DD-r2SCAN run on 4H-SiC (P6_3mc, #186), B–Si defect pair (B_C–Si_C), global-minimum configuration found for each charge state (remark: not checked against measurements) finished: charge-state +1 relaxation volume, Fermi level pinned to the valence band edge = 17.2 Å3, Ω_rel for q = +1 with E_F at the conduction-band minimum = 17.7 Å3, formation energy shift per percent of tensile biaxial (001) strain, q = +1, at E_F = E_V = -354 meV/%, strain derivative of the defect formation energy for uniaxial stress along [100] (tensile strain positive), charge state +1, E_F at the VBM, minimum over defect orientations = -245 meV/%, max ∂E_form/∂ε for [100] uniaxial stress, tension positive, maximum taken over orientations, charge state q = +1, ε_F = VBM = 62 meV/%